* MoNbN2 (P4/mmm, tetragonal), at the lattice parameters of HfNbN2: PBE average DOS within approximately ±0.2 eV of the Fermi level 0.738 states/eV per atom, Fermi-surface average of vF 4.819 10⁵ m/s, maximum local spin moment 0.000 Bohr magnetons
* Ga2AlP3 (P3m1, trigonal): r²SCAN electron band mass 0.36 m_e
* CoAuC2 (Amm2, orthorhombic): PBE ΔEf 0.93 eV atom⁻¹
* BaSrTiPbO6 (Pmm2, orthorhombic), (001) plane strained biaxially by +1.6%: PBE average volume per atom 14.9 Å3/atom
* ordered Sn0.125Si0.875C (R3m, rhombohedral), (0001) plane strained biaxially by -1%: PBE (remark: doubtful: the gap is so narrow that the bands may be inverted) hole effective mass mh* harmonically averaged over directions 0.618 m_e
* ordered Al0.25Ga0.75P (P-43m, cubic), (001) plane strained biaxially by +3%: PBE+D3(BJ) theoretical electronic band gap 1.20 eV
* Zr5CN4 (R-3m, rhombohedral): PBE average DOS within approximately ±0.2 eV of the Fermi level 0.337 states/eV per atom
* WV3Se2Te6 (P3m1, trigonal): revPBE average DOS within approximately ±0.4 eV of the Fermi level 0.437 states/eV per atom, electron spin polarization in an energy window around EF -3.78 %, maximum local spin moment 1.227 Bohr magnetons